{"compound": "Ti2Mo2Ru", "space_group": "I4/mmm", "system": "(110) surface, 8.7 Å film", "method": "HSE12s", "theoretical E_g [eV]": 0.00}
{"compound": "IrCu", "space_group": "P4/nmm", "system": "(101) surface, 10.1 Å film", "method": "r2SCAN+SOC", "theoretical E_g [eV]": 0.00}
{"compound": "(001)-oriented Mo1 O6 Rh2 surface", "space_group": "P42/mnm, tetragonal", "system": "thickness t = 18.0 Å", "method": "HISS", "remark": "doubtful", "theoretical E_g [eV]": 1.04}
{"compound": "AlBNP", "space_group": "P3m1", "method": "vdW-DF3-opt2", "theoretical E_g [eV]": 1.31}
{"compound": "F1 In1 Se1", "space_group": "C2/m, monoclinic", "system": "ultrathin sheet, N = 2 layers", "method": "HSEsol", "theoretical E_g [eV]": 2.49}
{"compound": "(11-20)-oriented Cd3 S3 Te1 Zn1 surface", "space_group": "P3m1, trigonal", "system": "thickness t = 4.1 Å", "method": "HSE06", "theoretical E_g [eV]": 3.41}
{"compound": "Sc4IrCoNi2", "space_group": "R-3m", "system": "(11-20) surface, 8.9 Å film", "method": "HSE06", "theoretical E_g [eV]": 0.00}
{"compound": "Mg2 Ni1 O4 Zn1", "space_group": "Pm, monoclinic", "method": "HSE06", "theoretical E_g [eV]": 2.23}
{"compound": "Cu3 Ni1 Pd1 Sc1", "space_group": "R3m, rhombohedral", "method": "HSE06", "theoretical E_g [eV]": 0.00}
{"compound": "Cd1 I1 Sb1", "space_group": "P21/m, monoclinic", "method": "HISS+SOC", "theoretical E_g [eV]": 0.83}
{"compound": "AgGa2AsSeS", "space_group": "C2221", "method": "M06-SX", "theoretical E_g [eV]": 1.21}
{"compound": "scandium(III) sulfide", "space_group": "Fddd, orthorhombic", "method": "HSEsol", "theoretical E_g [eV]": 1.92, "lab value": "band gap 2.8 eV"}
{"compound": "Na2Li2V4Se5S3", "space_group": "Cm", "method": "HSE06", "theoretical E_g [eV]": 0.68}
{"compound": "(010)-oriented Ag2 Ge1 Hg1 Se1 Te3 surface", "space_group": "Cm, monoclinic", "system": "thickness t = 4.4 Å", "method": "PBEsol", "theoretical E_g [eV]": 1.48}
{"compound": "As2 Ba1 Ca1", "space_group": "P-62m, hexagonal", "method": "HSE06", "theoretical E_g [eV]": 0.59}
{"compound": "Hf2 Nb2 S3 Se1 Te4", "space_group": "P1, triclinic", "method": "PBEsol+DMFT", "theoretical E_g [eV]": 0.00}
{"compound": "(100)-oriented Ag1 F5 Fr1 surface", "space_group": "C2/m, monoclinic", "system": "thickness t = 13.3 Å", "method": "r2SCAN", "theoretical E_g [eV]": 0.00}
{"compound": "Al5 Co4 Rh1", "space_group": "P4/mmm, tetragonal", "method": "HSE06", "theoretical E_g [eV]": 0.00}
{"compound": "Pt4 Rh3 Ru2", "space_group": "C2/m, monoclinic", "method": "HISS", "theoretical E_g [eV]": 0.00}
{"compound": "NaAl2TaO6", "space_group": "R-3", "method": "HSE06", "theoretical E_g [eV]": 6.06}
{"compound": "Cu5Ge", "space_group": "Cmmm", "system": "(100) surface, 3.6 Å film", "method": "HSE06", "theoretical E_g [eV]": 0.00}
{"compound": "TiMo2Ga2", "space_group": "P4/mbm", "system": "(100) surface, 13.3 Å film", "method": "LDA", "theoretical E_g [eV]": 0.00}
{"compound": "Ir2 Ni1", "space_group": "I4/mmm, tetragonal", "method": "r2SCAN", "theoretical E_g [eV]": 0.00}
{"compound": "W3Pt", "space_group": "Pm-3n", "method": "optB86b-vdW", "theoretical E_g [eV]": 0.00}
{"compound": "WTaAs3", "space_group": "C2/m", "method": "r2SCAN", "theoretical E_g [eV]": 0.00}
{"compound": "Y2IrGe", "system": "(010) film, about 8 Å thick (on the ordered crystal's own axes), with Rh for the outermost Ir", "method": "rev-vdW-DF2", "theoretical E_g [eV]": 0.00}
{"compound": "(010)-oriented C2 Ge5 Si3 surface", "space_group": "Imm2, orthorhombic", "system": "thickness t = 5.4 Å", "method": "HSE06", "theoretical E_g [eV]": 0.00}
{"compound": "Ag1 Cu1 Ga2 Se4", "space_group": "Amm2, orthorhombic", "method": "B1WC", "theoretical E_g [eV]": 0.85}
{"compound": "Ti2RuNiGe2", "space_group": "Pmn21", "system": "(100) surface, 7.6 Å film", "method": "HSE06", "theoretical E_g [eV]": 0.00}
{"compound": "MoGe2O6", "space_group": "C2/c", "system": "(001) surface, 10.6 Å film", "method": "HSEsol", "theoretical E_g [eV]": 1.94}
{"compound": "Sn3Cl8", "space_group": "P21/c", "method": "DD-RSH-CAM+SOC", "theoretical E_g [eV]": 3.60}
{"compound": "(11-20)-oriented Cd2 Mg1 S1 Te2 surface", "space_group": "P3m1, trigonal", "system": "thickness t = 4.4 Å", "method": "r2SCAN+D4", "theoretical E_g [eV]": 2.75}